| Crystal | Symmetry | Case | Functional | Remark | Harm. freq. [cm⁻¹] |
|---|---|---|---|---|---|
| 4H-SiC | P63mc | Mg on Si's site next to Si on C's site, 4H polytype, charge +3, Cs symmetry, local vibrational mode: the 2nd highest of 4, mostly of atoms other than the defect's Si, in a phonon gap | HSE06 at r2SCAN's lattice | its lab check passed, but had no case like this | 684 |